Computed values

Calculations on a knocked-on nitrogen atom in N2OSi2 (single 15.7 eV recoil event, 200-atom sinoite supercell with a > b > c at 0 K, struck atom 3-fold coordinated by Si, momentum directed away from a bond partner and tilted approx. 3° from that bond, at 60° to the direction of a bonded atom and 14° to the c axis, initial line of flight passing 1.1 Å from the N atom 2.5 Å ahead) with r2SCAN molecular dynamics yield a distance of the primary knock-on atom (PKA) from its initial position at 26.46 fs of 2.05 Å, a distance of the primary knock-on atom (PKA) from its initial position at 41.08 fs of 2.35 Å, a distance of the primary knock-on atom (PKA) from its initial position at 60.53 fs of 2.58 Å, a distance of the primary knock-on atom (PKA) from its initial position at 88.12 fs of 2.76 Å, a distance of the primary knock-on atom (PKA) from its initial position at 130.22 fs of 2.53 Å and a distance of the primary knock-on atom (PKA) from its initial position at 196.89 fs of 2.64 Å.
Calculations on a recoiling Ga atom in GaN (space group P63mc) (wurtzite structure, bonded to 4 N, 192-atom cell at 0 K, kicked about 3° off [10-10], 59° from pointing at a bonded neighbour, on a line that passes 0.6 Å from the N atom 3.7 Å ahead, one trajectory after a recoil of 51.4 eV) with r2SCAN molecular dynamics yield a distance of the primary knock-on atom (PKA) from its initial position at 5.66 fs of 0.67 Å, a distance of the primary knock-on atom (PKA) from its initial position at 7.57 fs of 0.89 Å, a distance of the primary knock-on atom (PKA) from its initial position at 11.47 fs of 1.33 Å, a distance of the primary knock-on atom (PKA) from its initial position at 17.59 fs of 1.96 Å, a distance of the primary knock-on atom (PKA) from its initial position at 25.78 fs of 2.63 Å and a distance of the primary knock-on atom (PKA) from its initial position at 38.61 fs of 3.35 Å.
Calculations on a knocked-on silicon atom in O2Si (α-quartz structure, PKA coordinated by 4 O, 180-atom supercell, T = 0 K, recoil direction ~3° from [0001] and 42° from the direction to a bonded neighbor, impact parameter 0.9 Å to the O atom 4.3 Å ahead, single trajectory at a PKA energy of 46.9 eV) with r2SCAN molecular dynamics yield a distance of the primary knock-on atom (PKA) from its initial position at 3.77 fs of 0.65 Å, a distance of the primary knock-on atom (PKA) from its initial position at 5.08 fs of 0.85 Å, a distance of the primary knock-on atom (PKA) from its initial position at 7.19 fs of 1.16 Å, a distance of the primary knock-on atom (PKA) from its initial position at 11.07 fs of 1.69 Å, a distance of the primary knock-on atom (PKA) from its initial position at 16.87 fs of 2.44 Å and a distance of the primary knock-on atom (PKA) from its initial position at 24.18 fs of 3.29 Å.
Calculations on a knocked-on hafnium atom in HfO2 (monoclinic baddeleyite, a < b < c, β = 99°, bonded to 7 O, 192-atom supercell at 0 K, recoil along [-0.66 0.46 -1], 10° from pointing at a bonded neighbour, impact parameter 0.4 Å to the O atom 2.2 Å ahead, single trajectory at 61.6 eV recoil energy) with r2SCAN molecular dynamics yield a distance of the primary knock-on atom (PKA) from its initial position at 8.2 fs of 0.66 Å, a distance of the primary knock-on atom (PKA) from its initial position at 12.43 fs of 0.97 Å, a distance of the primary knock-on atom (PKA) from its initial position at 18.92 fs of 1.38 Å, a distance of the primary knock-on atom (PKA) from its initial position at 28.21 fs of 1.90 Å, a distance of the primary knock-on atom (PKA) from its initial position at 42.82 fs of 2.60 Å and a distance of the primary knock-on atom (PKA) from its initial position at 61.91 fs of 3.30 Å.
Calculations on a knocked-on fluorine atom in AlF3 (α-AlF3 structure, struck atom bonded to 2 Al, 176-atom cell, T = 0 K, recoil about 3° from one bond vector, aimed at that neighbour, 3° off the nearest bond vector, 124° to the c axis, passing 0.1 Å from the Al atom 1.8 Å ahead, one 56.3 eV recoil run) with r2SCAN molecular dynamics (remark: the pseudopotentials are a few % off in the closest collision) yield a distance of the primary knock-on atom (PKA) from its initial position at 342.76 fs of 0.29 Å.
With r2SCAN molecular dynamics, we obtain for a knocked-on aluminum atom in AlSb (space group F-43m, no. 216) (E_PKA = 18.8 eV, one run, T = 0 K, 144 atoms, CN = 4 (Sb), initial velocity along [-1 -0.72 0.65], 11° off the PKA→bonded neighbor vector, impact parameter b = 0.5 Å to Sb 2.6 Å ahead) a distance of the primary knock-on atom (PKA) from its initial position at 37.23 fs of 1.08 Å, a distance of the primary knock-on atom (PKA) from its initial position at 53.48 fs of 0.65 Å, a distance of the primary knock-on atom (PKA) from its initial position at 80.61 fs of 0.80 Å, a distance of the primary knock-on atom (PKA) from its initial position at 119.95 fs of 2.61 Å, a distance of the primary knock-on atom (PKA) from its initial position at 182.78 fs of 4.95 Å and a distance of the primary knock-on atom (PKA) from its initial position at 273.4 fs of 5.55 Å.
Calculations on a knocked-on oxygen atom in GaInO4Zn (layered structure with Ga/Zn ordering, lattice parameters b < a < c, bonded to 1 Ga and 3 In, 182-atom cell, 0 K, knock-on direction roughly 3° off [-100], 28° away from the nearest bond direction, path passing 1.1 Å from the In atom 2.0 Å ahead, one trajectory after a 22.6 eV recoil) with r2SCAN molecular dynamics (remark: may be off, as a trajectory didn't conserve energy well) yield a distance of the primary knock-on atom (PKA) from its initial position at 311.6 fs of 2.17 Å.
Calculations on a knocked-on boron atom in BN (h-BN structure, bonded to 3 N, 192-atom cell, 0 K, r2SCAN+rVV10 lattice parameters, PKA direction [-0.54 -0.46 1 0.4] in four-index notation, 43° off-bond, 0.8 Å impact parameter on the B atom 5.0 Å ahead, individual trajectory, recoil energy 32.6 eV) with r2SCAN molecular dynamics yield a distance of the primary knock-on atom (PKA) from its initial position at 258.31 fs of 4.61 Å and a distance of the primary knock-on atom (PKA) from its initial position at 384.69 fs of 4.13 Å.
With r2SCAN molecular dynamics, we obtain for a knocked-on sulfur atom in S2W (2H phase, CN = 3 (W), 150-atom supercell, T = 0 K, r2SCAN+rVV10 lattice parameters, v₀ ∥ [-1 0.24 0.76 0.03], 38° from a bond axis, miss distance 0.9 Å to the S atom 3.0 Å ahead, single MD trajectory, 20.6 eV PKA) a distance of the primary knock-on atom (PKA) from its initial position at 4.07 fs of 0.45 Å, a distance of the primary knock-on atom (PKA) from its initial position at 5.13 fs of 0.56 Å, a distance of the primary knock-on atom (PKA) from its initial position at 8.5 fs of 0.89 Å, a distance of the primary knock-on atom (PKA) from its initial position at 12.44 fs of 1.21 Å, a distance of the primary knock-on atom (PKA) from its initial position at 18.28 fs of 1.59 Å and a distance of the primary knock-on atom (PKA) from its initial position at 27.07 fs of 2.10 Å.
With r2SCAN molecular dynamics, we obtain for a knocked-on molybdenum atom in MoS2 (2H polytype, 6-fold S-coordinated, 150-atom supercell at 0 K, r2SCAN+rVV10 lattice constants, recoil ~3° off a bond axis, pointing away from that neighbour, 42° from the nearest bond direction, 47° from the c axis, impact parameter 1.3 Å to the S atom 3.8 Å ahead, single trajectory at a 27.1 eV recoil) a distance of the primary knock-on atom (PKA) from its initial position at 70.64 fs of 3.03 Å, a distance of the primary knock-on atom (PKA) from its initial position at 102.08 fs of 3.89 Å, a distance of the primary knock-on atom (PKA) from its initial position at 153.01 fs of 4.59 Å, a distance of the primary knock-on atom (PKA) from its initial position at 230.19 fs of 3.98 Å, a distance of the primary knock-on atom (PKA) from its initial position at 340.29 fs of 2.70 Å and a distance of the primary knock-on atom (PKA) from its initial position at 509.79 fs of 3.32 Å.